First-principles data

formula	case	theory	remark	result
N,H-codoped polar orthorhombic HfO2 (Pca2_1) with N on 1.56% and H on 1.56% of the anion sites	no external stress, supercell composition Hf32O62NH	r²SCAN+rVV10	not checked against measurements	calculated band-gap energy (counting any defect levels) 4.43 eV
zinc blende Al0.67Sc0.33N with C on 4.17% of the anion sites and O on 4.17% of the anion sites	stress-free, Al32Sc16C2N44O2 SQS supercell, one configuration	r2SCAN	the same calculation in HSE06 missed its lab check	calculated band-gap energy (counting any defect levels) 2.38 eV
polar orthorhombic (Pca21) ZrO2 with La on 3.12% of the cation sites, Sc on 3.12% of the cation sites and compensating vacancies on 1.56% of the O sites	stress-free, one quasi-random Zr30LaScO63 cell	r²SCAN+rVV10	not checked against measurements	calculated band-gap energy (counting any defect levels) 3.80 eV
cubic zinc-blende AlN with 12.5% of the cations substituted by Mg and 12.5% by Zr	stress-free, Al36Mg6Zr6N48 SQS supercell, one configuration	HSE06 on r²SCAN+rVV10 geometries	this method missed its lab check	calculated band-gap energy (counting any defect levels) 3.22 eV
wurtzite AlN with Sr on 4.17% of the cation sites and Si on 4.17% of the cation sites	stress-free, one quasi-random Al44Sr2Si2N48 cell	HSE06 on r²SCAN+rVV10 geometries	this method missed its lab check	calculated band-gap energy (counting any defect levels) 4.68 eV
antipolar orthorhombic (Pbca) Hf0.5Zr0.5O2 with Al on 6.25% of the cation sites and P on 6.25% of the cation sites	stress-free, one quasi-random Hf14Zr14Al2P2O64 cell	HSE06 on r²SCAN+rVV10 geometries	not checked against measurements	calculated band-gap energy (counting any defect levels) 5.05 eV
polar orthorhombic (Pca21) HfO2 with Pr on 18.8% of the cation sites and compensating vacancies on 4.69% of the O sites	stress-free, Hf26Pr6O61 SQS supercell, one configuration	HSE06	not checked against measurements; the polar phase is strongly distorted; 4f levels left out	calculated band-gap energy (counting any defect levels) 5.19 eV
wurtzite-structure Al0.75Sc0.25N with 6.25% cation-site occupancy by zirconium and 2.08% charge-compensating metal-site vacancies	(0001) epitaxial film, 0% biaxial strain, alloy modeled by one Al32Sc12Zr3N48 SQS	r²SCAN+rVV10	the same calculation in HSE06 missed its lab check	calculated band-gap energy (counting any defect levels) 2.77 eV
bilayer of GaSe-type GaInSe2 (Se-Ga-In-Se from the bottom) on GaSe-type GaInSe2 (Se-In-Ga-Se from the bottom) in AbbA BccB stacking	stacking written from the bottom layer up, anion sites capitalized	HSE06 on r²SCAN+rVV10 geometries	not checked against measurements	calculated band-gap energy 1.90 eV
perovskite SrZrO3 with 2 Sc substituting for Zr and 1 O vacancy per 8 formula units	most stable configuration found, stress-free, Pm symmetry	HSE06 on r²SCAN+rVV10 geometries	not checked against measurements	calculated band-gap energy 4.58 eV
Pca21-phase HfO2 doped with 12.5% La and 6.25% Si (cation-site basis) and containing 3.12% compensating O vacancies (O-site basis)	stress-free, Hf26La4Si2O62 SQS supercell, one configuration	LDA	not checked against measurements	calculated band-gap energy (counting any defect levels) 4.05 eV
a bilayer of GaSe-type Ga2SSe (S-Ga-Ga-Se from the bottom) on SnS2 in AbC AbbA stacking	sites lettered from the bottom, anions in capitals, strained to a common lattice	HSE06 on r²SCAN+rVV10 geometries	not checked against measurements	calculated band-gap energy 1.64 eV
wz-AlN:Ca,Si with 16.7% Ca and 16.7% Si as percentages of all cation sites	(0001) film, equibiaxial strain -1%, one SQS realization (Al32Ca8Si8N48), lowest unconstrained path found for polarization switching in 48 f.u.	HSE06 on r²SCAN+rVV10 geometries	-	calculated band-gap energy (at the transition state) 3.61 eV
zinc-blende Al0.75Sc0.25N co-doped with 2.08% Be on the cation sublattice and 2.08% O on the anion sublattice	stress-free, Al35Sc12BeN47O SQS supercell, one configuration	r2SCAN	the same calculation in HSE06 missed its lab check	calculated band-gap energy (counting any defect levels) 3.33 eV
wz-AlN:Mg,Mo with 37.5% Mg and 12.5% Mo as percentages of all cation sites	stress-free, one Al24Mg18Mo6N48 SQS, homogeneous ferroelectric reversal along the path through the layered-hexagonal nonpolar reference	r²SCAN+rVV10	an electronic state is unsure; a structure has almost no gap, so the k-mesh may be too coarse; a structure wasn't relaxed in its final electronic state	calculated band-gap energy (at the transition state) 0.10 eV
perovskite BaTiO3 with 1 Na for Ba and 1 Nb for Ti in 8 formula units	one quasi-random cell, stress-free, space group R3m	HSE06 on r²SCAN+rVV10 geometries	not checked against measurements	calculated band-gap energy 3.59 eV
a 4-layer stack of GaSe in AbbA CaaC AbbA BaaB stacking	sites lettered from the bottom, anions in capitals	optB86b-vdW	not checked against measurements	calculated band-gap energy 1.12 eV
Ruddlesden-Popper Sr5Ti4O13 with 2 Al for Ti and 1 O vacancy in 2 formula units	lowest arrangement found, stress-free, space group C2	HSE06 on r²SCAN+rVV10 geometries	not checked against measurements	calculated band-gap energy 2.94 eV
Si/Ce co-doped tetragonal ZrO2 (P42/nmc) with 6.25% Si and 6.25% Ce on the cation sites	stress-free, Zr28Si2Ce2O64 SQS supercell, one configuration	HSE06 on r²SCAN+rVV10 geometries	not checked against measurements	calculated band-gap energy (counting any defect levels) 3.94 eV
tetragonal (P42/nmc) Hf0.5Zr0.5O2 with C on 1.56% of the anion sites and compensating vacancies on 1.56% of the O sites	stress-free, one quasi-random Hf16Zr16CO62 cell	r2SCAN	not checked against measurements	calculated band-gap energy (counting any defect levels) 3.22 eV
anatase TiO2 with 2 In for Ti and 1 W for Ti in 16 formula units	lowest arrangement found, stress-free, space group C2	HSE06 on r²SCAN+rVV10 geometries	not checked against measurements	calculated band-gap energy 3.66 eV
wurtzite AlN with Sr on 25% of the cation sites and Hf on 25% of the cation sites	stress-free, one quasi-random Al24Sr12Hf12N48 cell	HSE06 on r²SCAN+rVV10 geometries	this method missed its lab check	calculated band-gap energy (counting any defect levels) 2.47 eV
the 180° domain wall on (010) in polar orthorhombic (Pca21) HfO2	with the tetragonal pattern reversed and the polar layers in register, which is locally Pbca, strained across the polar axis by -1.5% along a and 0% along b	HSE06 on r²SCAN+rVV10 geometries	not checked against measurements	calculated band-gap energy (of a single domain, on the supercell's k-mesh) 6.12 eV
Sc:HfO2 in the antipolar Pbca phase, 6.25 cation% Sc, with compensating V_O on 1.56% of O sites	in-plane cell vectors of the polar phase's (111) plane scaled by -1% biaxial strain, own orientation of lowest energy, one special quasi-random Hf30Sc2O63 cell	r2SCAN	not checked against measurements	calculated band-gap energy (counting any defect levels) 4.08 eV
polar orthorhombic (Pca21) Hf0.5Zr0.5O2 with Ga on 12.5% of the cation sites and compensating vacancies on 3.12% of the O sites	uniform cation-plane-crossing switching path through Pbcm (oxygen crosses), (001) film, ε_biax = +2%, one quasirandom Hf14Zr14Ga4O62 cell	HSE06 on r²SCAN+rVV10 geometries	the polar phase is strongly distorted; includes an atom's hop to another site	calculated band-gap energy (at the transition state) 4.82 eV
polar orthorhombic (Pca21) HfO2 with Sc on 12.5% of the cation sites and compensating vacancies on 3.12% of the O sites	in-plane cell vectors of the polar phase's (001) plane scaled by +2% biaxial strain, own orientation of lowest energy, one special quasi-random Hf28Sc4O62 cell	r2SCAN	not checked against measurements	calculated band-gap energy (counting any defect levels) 4.42 eV
tetragonal (P42/nmc) phase of ZrO2 with cation-site La on 6.25% of cation sites and anion-site F on 3.12% of anion sites	stress-free, Zr30La2O62F2 SQS supercell, one configuration	r²SCAN+rVV10	not checked against measurements	calculated band-gap energy (counting any defect levels) 4.53 eV
cubic zinc-blende AlN with 25% of the cations substituted by Mg and 12.5% by V	stress-free, Al30Mg12V6N48 SQS supercell, one configuration	LDA	the same calculation in HSE06 missed its lab check	calculated band-gap energy (counting any defect levels) 0.56 eV
layered hexagonal (held flat) GaN with Be on 16.7% of the cation sites and Ge on 16.7% of the cation sites	stress-free, one quasi-random Ga32Be8Ge8N48 cell	r2SCAN	the same calculation in HSE06 missed its lab check	calculated band-gap energy (counting any defect levels) 1.35 eV
Ba/W co-doped tetragonal ZrO2 (P42/nmc) with 3.12% Ba and 3.12% W on the cation sites	stress-free, Zr30BaWO64 SQS supercell, one configuration	HSE06 on r²SCAN+rVV10 geometries	not checked against measurements	calculated band-gap energy (counting any defect levels) 4.31 eV
ZnO (wurtzite), Mn content 4.17% of cation sites	stress-free, Zn46Mn2O48 SQS supercell, one configuration	HSE06	this method missed its lab check	calculated band-gap energy (counting any defect levels) 1.86 eV
a parallel bilayer of GaSe-type AlS in AbbA BccB stacking	sites lettered from the bottom, anions in capitals	HSE06 on r²SCAN+rVV10 geometries	not checked against measurements	calculated band-gap energy 2.57 eV